DFT results

* Cr2TiS4(001) (C2/m), 5.3 Å thick film: r²SCAN+rVV10 (remark: doubtful) work function 4.76 eV
* Ga3Al3Sb3Bi2As (Cm): LDA (remark: doubtful: it includes the strain energy of another functional's geometry) energy of mixing from GaAlSbBi and GaAlSbAs in the R3m structure -2.679 meV/atom
* InPb4Te5(110) (I4/mmm), 12.8 Å thick film: r2SCAN (remark: doubtful: it includes the strain energy of another functional's geometry) surface energy 0.19 J/m2
* alpha-GeTe(11-20), 8.3 Å thick film: optB88-vdW ionization energy 4.65 eV
* SnSiS2Se2 (C2), point defect Cl_Se, dopant: Cl, 25%: PBEsol lattice constant a 8.368 Å, lattice constant b 8.888 Å, lattice constant c 5.729 Å, mean distance from the doped site to its 2 nearest neighbours 2.602 Å, change in volume per atom 3.746 %
* InB2P3(100) (Imm2), 5.1 Å thick film: PBEsol (remark: doubtful) density of states within about 0.2 eV of the Fermi level 0.202 states/eV per atom
* Ba3Zr2SnO9 (P-3m1): LAK (remark: doubtful: it includes the strain energy of another functional's geometry) energy of mixing from BaSnO3 and BaZrO3 in the Pm-3m structure -16.87 meV/atom
* HfTiSn2S8 (C2/m), point defect V_S (q = 0) (next to 2 Sn and 1 Ti), 24 atoms/cell: PBE mean outward shift of the defect site's first shell of neighbours 0.232 Å, largest shift of a host atom 0.417 Å
* InAlAsSb(11-20) (R3m), 6.5 Å thick film: PBE calculated band gap 0.23 eV
* Pb5Se4Te (R-3m): PBEsol lowest optical phonon at the zone centre (negative if imaginary) 31.73 cm⁻¹
* KO3Cl, (010) film, about 11 Å thick: PBEsol lattice constant a 4.632 Å, lattice constant b 7.024 Å, mean distance to the nearest neighbour 1.739 Å, height between the outermost atoms 10.62 Å
* Pb2ZrTiO6 (Pm), point defect H_i (q = 0), 30 atoms/cell: PBEsol calculated gap between filled and empty levels 0.000 eV
* ScAu2In, slab cut parallel to the (110) plane, film thickness ~7 Å: PBEsol lattice constant a 4.728 Å, lattice constant b 6.686 Å, mean distance to the nearest neighbour 2.866 Å, height between the outermost atoms 5.098 Å
* KAlF4, slab cut parallel to the (100) plane, ~7 Å thick, indexed on the ordered crystal's axes, outermost F replaced by Br: HSEsol calculated smallest direct gap 5.690 eV
* Al12P10SbAs (Amm2): r²SCAN+rVV10 (remark: doubtful: it includes the strain energy of another functional's geometry) energy of formation -0.65 eV/atom
* CoCu(100) (C2/m), 16.5 Å thick film: PET-OMat-S (machine-learned potential) surface energy 1.63 J/m2